DFT (PBEsol) run on cubic Co7Ti4Ge6 [Im-3m], substitutional Hf on the Ti site, 1 in 8 finished: substitution energy = -0.2 eV
r2SCAN+SOC run on HfIrGe [P63mc], (11-20) surface, 10.6 Å film (remark: doubtful: the cells may differ in a second way, such as a distortion that only some of them made, so their differences needn't come from the stated change) finished: vacuum work function = 4.4 eV
DFT (PBEsol) run on cubic Hg3S2F2 [I213], substitutional O on the F site, 12.5% O finished: total spin moment ms of the cell = 1 μB, max. atomic spin moment ms = 0.456 μB
MACE-MPA-0 (machine-learned potential) run on monoclinic Pt3Rh4Fe2 [C2/m] (remark: not the ground state) finished: atomic volume = 14 A^3/atom
hybrid DFT (HSE06) run on orthorhombic NiTlO3 [Pnma] (remark: doubtful: it includes the strain energy of another functional's geometry) finished: ΔEf = -0.7 eV per atom
DFT (PBEsol) run on tetragonal VY2AsO8 [I-4] finished: ΔEf = -2.8 eV per atom
DFT (r2SCAN) run on Si8CGe7 [Pm] finished: density of states N(E) averaged over approximately EF ± 0.4 eV = 0.059 states/eV per atom
DFT (PBEsol) run on tetragonal Sc2Sr2BaO6 [I4/mmm], (101)-oriented surface, 12.0 Å film finished: surface energy = 0.7 J/m²
hybrid DFT (HSE06) run on CaSb2F12, neutral F vacancy (site 1 of 6) in a sheet, 30-atom cell finished: calculated widest gap in the density of states around EF = 2.875 eV, calculated HOMO-LUMO gap = 2.272 eV, total spin moment ms of the cell = 1 μB, max. atomic spin moment ms = 0.153 μB
DFT (LDA) run on tetragonal Al3B2As5 [I-4m2], neutral Al vacancy (site 1 of 2), 50-atom cell, from the pure elements (remark: doubtful: it includes the strain energy of another functional's geometry) finished: E_f = 2.6 eV
HISS run on trigonal NiSrTeO6 [P312], (11-20)-oriented surface, 10.0 Å film (remark: doubtful: the cells may be in different spin or electronic states, so their differences needn't come from the stated change) finished: calculated bandgap = 2.9 eV
BEEF-vdW run on monoclinic Mo2Ge3 [C2/m], (001)-oriented surface, 8.0 Å film finished: density of states N(E) averaged over approximately EF ± 0.2 eV = 0.819 states/eV per atom